r²SCAN+rVV10, with faces that a learned potential relaxed and DFT didn't run on GaGe3 (I-42d, no. 122), face: (0 0 1) finished: nanoparticle formation energy ΔEf at a size of 5 nm, using slab models relaxed only with a machine-learned interatomic potential = 0.220 eV per atom
r²SCAN, with faces that a learned potential relaxed and DFT didn't run on BaSF (Cmce, no. 64) finished: nanoparticle formation energy ΔEf at a size of 5 nm, using slab models relaxed only with a machine-learned interatomic potential = -2.811 eV per atom
r²SCAN, with faces that a learned potential relaxed and DFT didn't run on CoAuO2 (P6_3/mmc, no. 194), face: (0 0 1) finished: nanoparticle formation energy ΔEf at a size of 5 nm, using slab models relaxed only with a machine-learned interatomic potential = -0.780 eV per atom
r²SCAN, with faces that a learned potential relaxed and DFT didn't run on NaCo2As2 (I4/mmm, no. 139) finished: nanoparticle formation energy ΔEf at a size of 5 nm, using slab models relaxed only with a machine-learned interatomic potential = -0.178 eV per atom
r²SCAN, with faces that a learned potential relaxed and DFT didn't run on AlTiO3F (P42/m) finished: nanoparticle formation energy ΔEf at a size of 5 nm, using slab models relaxed only with a machine-learned interatomic potential = -3.323 eV per atom
PBEsol, with faces that a learned potential relaxed and DFT didn't run on Ti3NbN5 (Cmcm, no. 63) finished: nanoparticle formation energy ΔEf at a size of 5 nm, using slab models relaxed only with a machine-learned interatomic potential = -1.368 eV per atom
r²SCAN+U+rVV10, with faces that a learned potential relaxed and DFT didn't run on NaNi3O6 (C2/m, no. 12) finished: nanoparticle formation energy ΔEf at a size of 5 nm, using slab models relaxed only with a machine-learned interatomic potential = -0.924 eV per atom
r²SCAN, with faces that a learned potential relaxed and DFT didn't run on Fe2AlB2 (Pbam, no. 55) finished: nanoparticle formation energy ΔEf at a size of 5 nm, using slab models relaxed only with a machine-learned interatomic potential = -0.152 eV per atom